Calculated properties

| Crystal | System | Method | Remark | Result |
|---|---|---|---|---|
| AlMe2Cl adsorbed on a free monolayer of WSe2 | associative (non-dissociative) adsorption at 0.66 nm⁻² | RPBE-D3//r²SCAN+rVV10 | not checked against measurements; counts from the monomer, though the vapour can be largely dimers | adsorption energy (negative if bound) -0.67 eV |
| NO(ads) on surface-fluorinated α-phase Al₂O₃(0001) with 15.3 bridging F per 100 Å² | associative (non-dissociative) adsorption at 0.73 nm⁻² | ωB97M-V//r²SCAN+rVV10 | not checked against measurements | adsorption energy (negative if bound) -0.12 eV |
| MeSH adsorbed on Ru(0001), with a full layer of H in fcc hollows | associative (non-dissociative) adsorption at 0.99 nm⁻² | rev-vdW-DF2 | not checked against measurements | adsorption energy (negative if bound) -0.35 eV |
| Ni/Si-terminated NiSi(111) with adsorbed CH₂CCHCCH | - | optB88-vdW//rev-vdW-DF2 | the same calculation in rev-vdW-DF2 missed its lab check | adsorption energy (negative if bound) -4.26 eV; formation energy (against CH4(g) and H2(g)) 4.97 eV |
| HCl on α-cristobalite SiO₂(101) with 4.9 Si-H/nm² | associative (non-dissociative) adsorption at 0.61 nm⁻² | r²SCAN+rVV10 | not checked against measurements | adsorption energy (negative if bound) -0.26 eV |
| ZnEt2 adsorbed on hydroxylated hexagonal La2O3(0001), with 10.0 OH per nm² | associative (non-dissociative) adsorption at 0.83 nm⁻² | ωB97M-V//r²SCAN+rVV10 | not checked against measurements; one of several forms of this termination; the surface is metastable, as it has a lower form | adsorption energy (negative if bound) -1.26 eV |
| MeSH adsorbed on Si(100)-(2×1), with one H on each dimer atom | associative (non-dissociative) adsorption at 0.85 nm⁻² | r²SCAN+rVV10 | not checked against measurements | adsorption energy (negative if bound) -0.26 eV |
| MeOH adsorbed on bare Ge(100), with buckled dimers (p(2×2)) | coverage 0.78 per nm², intact | RPA@PBEsol//r²SCAN+rVV10 | this method missed its lab check | adsorption energy (negative if bound) -0.71 eV |